Computed values

Task: estimate the B2GP-PLYP-D3(BJ)//ωB97X-D3(BJ) result for the gas-phase DEA reaction SeO2F2 + e⁻ → SeOF2 + O⁻ (remark: not checked against measurements).
Answer: Eth (thermochemical, 0 K) 0.67 eV

Task: estimate the B2GP-PLYP-D3(BJ)//ωB97X-D3(BJ) result for the PH(NCO)⁻ + H dissociation channel of electron attachment to an isolated PH2(NCO) molecule (remark: not checked against measurements).
Answer: Eth (thermochemical, 0 K) 1.65 eV

Task: estimate the B2GP-PLYP-D3(BJ)//ωB97X-D3(BJ) result for the gas-phase EI fragmentation pathway Ge(NH2)3 + e⁻ → [Ge(NH2)2]⁺ + NH2 + 2e⁻ (remark: not checked against measurements).
Answer: Eth (thermochemical, 0 K) 10.08 eV

Q: What does ωB97M-V//ωB97X-D3(BJ) give for the gas-phase dissociative ionization e⁻ + GeMeBr3 → GeMeBr2⁺ + Br + 2 e⁻ (remark: not checked against measurements)?
A: The Eth (thermochemical, 0 K) is 10.74 eV.